Computed values

Q: What does B3LYP-D4/C-PCM give for the first TS on the Si–O cleavage pathway for water attack on the SiO2 model cluster Si(OH)3-OSiH3 in aqueous solution (3 further explicit waters, in pure water, associative path; at this point: Si-O forms)?
A: The Si-O distance (bond to the leaving group) is 1.671 Å, the magnitude of the imaginary frequency is 120 cm-1, the Si-O distance (forming bond) is 2.235 Å and the angle between the forming bond and the bond to the leaving group is 179 degrees.

Q: What does ωB97X-D3(BJ) give for the post-reactive complex for ZrCl4 + AlI3 → ZrCl3I + AlClI2 (ligand exchange, gas phase) (total electron spin 0)?
A: The Zr-Cl distance (bond that the reaction breaks) is 2.70 Å, the Zr-Cl Mayer bond order (bond that the reaction breaks) is 0.44, the Al-I distance (bond that the reaction breaks) is 4.97 Å, the Al-I Mayer bond order (bond that the reaction breaks) is 0.00, the Zr-I distance (bond that the reaction forms) is 2.65 Å and the Zr-I Mayer bond order (bond that the reaction forms) is 1.26.